First-principles data

formula & symmetry & system & functional & remark & result & lab value \\
\hline
Ge1 Sn1 & R-3m & - & GAM & - & V/N 32.4 Å³ per atom & - \\
As2 Cs1 Pb2 Rb1 & C2/m & - & r²SCAN & - & density ρ 5.926 g/cm3; average nearest-neighbor distance 3.116 Å; lattice parameter along the a axis 7.551 Å; b 4.361 Å; c-axis length 13.32 Å; conventional-cell β 90.01 degrees & - \\
Au2 Mo1 Pt2 & P-3m1 & uniaxially strained by +2% along [1-100], zero transverse strain & optB86b-vdW & - & density of states N(E) averaged over approximately E$_{F}$ ± 0.2 eV 0.884 states/eV per atom & - \\
Ba3Mg3Sb2AsH3 & R3 & - & GGA-PBEsol & - & Debye temperature from elastic constants 270.2 K & - \\
Bi1 Cs1 S2 & R3m & - & GGA-PBEsol & without LO-TO splitting & highest Γ-point phonon frequency 249 cm^-1 & - \\
Al5 B1 Hf3 & R32 & - & PET-OMat-S (machine-learned potential) & - & heat of formation -0.20 eV/atom & - \\
Mg1 Se3 Te2 Zn4 & R3m & (0001)-plane biaxial strain: -2% & GGA-PBEsol & - & calculated E$_{g}$ (direct) 0.440 eV & - \\
Ag1 Hg1 O4 Sb1 & I-4 & - & GGA-PBEsol & - & V/N 16.5 Å³ per atom & - \\
Ge3 Si6 Sn1 & I-4m2 & - & GFN1-xTB (tight binding) & - & lowest optical phonon frequency at Γ (imaginary shown as negative) 42.34 cm^-1 & - \\
Cs2Li4LaAcAs4 & C2/m & - & r²SCAN & - & directionally averaged hole effective mass (harmonic mean) 0.408 m0; G$_{VRH}$ 21.93 GPa; VRH Young's modulus 53.18 GPa; highest zone-center phonon frequency of the computed cell 376.1 cm^-1; polycrystalline Poisson's ratio ν (Hill average) 0.212; polycrystalline P-wave velocity 3.572 km/s & - \\
Al2 As1 Ga1 N2 & Cm & - & HSE & doubtful: it includes the strain energy of another functional's geometry & heat of formation -0.73 eV/atom & - \\
Lu1 Nb2 O8 Sc1 & I-4m2 & - & DFT-LDA & - & V/N 13.0 Å³ per atom & - \\
PdAuSn & I4mm & - & HSE & doubtful & mean Fermi velocity ⟨v$_{F}$⟩ 10.40 10⁵ m/s & - \\
chromium dioxide & Fm-3m & with the lattice vectors of WO$_{2}$ & WC & - & net magnetization 0.67 μ_B/atom & unstrained CrO2 (P42/mnm): saturation moment per atom = 0.677 μB (extrapolated to 0 K) \\
Ba2Co2Zn & R-3m & - & r²SCAN & - & density ρ 5.227 g/cm3; average nearest-neighbor distance 2.625 Å; lattice parameter along the a axis 4.240 Å; c-axis length 28.03 Å; average distance from the Co site to its 7 nearest neighbors 2.525 Å & - \\
C3 Nb1 Ta1 V1 & P-3m1 & - & r²SCAN & - & heat of formation -0.64 eV/atom & - \\
Au1 Mo1 Nb2 & Fm-3m & - & HSE & doubtful: the cell is unstable against strain in DFT & G$_{VRH}$ 24.18 GPa; VRH Young's modulus 69.93 GPa; C$_{11}$ 221.9 GPa; C$_{12}$ 211.8 GPa; C$_{44}$ 58.68 GPa; polycrystalline Poisson's ratio ν (Hill average) 0.446 & - \\
Ag2 As1 Cu1 S4 & I-42m & - & DFT-LDA & - & lowest optical phonon frequency at Γ (imaginary shown as negative) 46.64 cm^-1 & - \\
Zr3SSe5 & P3m1 & at 1 GPa & rVV10 & - & V/N 24.9 Å³ per atom & - \\
Cd1 Mg2 S4 Zn1 & Amm2 & - & DD-RSH-CAM & - & calculated energy band gap 4.11 eV & - \\
As1 Se1 Zr1 & Immm & - & GGA-PBEsol & without LO-TO splitting & highest Γ-point phonon frequency 257 cm^-1 & - \\
ZnGe3O4 & Pmm2 & - & r²SCAN & - & directionally averaged hole effective mass (harmonic mean) 0.661 m0 & - \\
Al3 B1 Sb4 & R3m & - & DFT-LDA & - & density of states N(E) averaged over approximately E$_{F}$ ± 0.2 eV 0.031 states/eV per atom & - \\
Pt3Pd & I4/mmm & +3% biaxial strain in the (001) plane, other dimensions held & r²SCAN & - & average nearest-neighbor distance 2.817 Å; shortest Pd–neighbor distance in the first coordination shell 2.817 Å; distance from Pd to its farthest first-shell neighbor 2.868 Å & - \\
Cd1 Pb6 Se7 & I4/mmm & - & PET-OMAD-S (machine-learned potential) & - & bulk modulus B$_{0}$ 48 GPa & - \\
Al2 As1 In1 Sb2 & P3m1 & - & DFT-LDA & without LO-TO splitting & highest Γ-point phonon frequency 329 cm^-1 & - \\
Br1 F4 I3 Rb4 & Amm2 & - & CAM-B3LYP & - & calculated energy band gap 5.61 eV & - \\
Br1 O4 P3 & P4/mmm & - & M06 & - & calculated E$_{g}$ (direct) 1.710 eV & - \\
Ba1 Br6 Cd1 Sr1 & Imm2 & - & vdW-DF2 & - & V/N 36.1 Å³ per atom & - \\
lithium metavanadate & Cm & - & r²SCAN & - & low-frequency dielectric constant 5.3 & LiVO3 (C2/c): static permittivity = 20 (single crystal, along Z) \\
Nb2 Ni1 & I4/mcm & - & RPA@r²SCAN & - & heat of formation -0.16 eV/atom & - \\
Bi1 F6 K2 Rb1 & R3 & - & SevenNet-l3i5 (machine-learned potential) & - & bulk modulus B$_{0}$ 26 GPa & - \\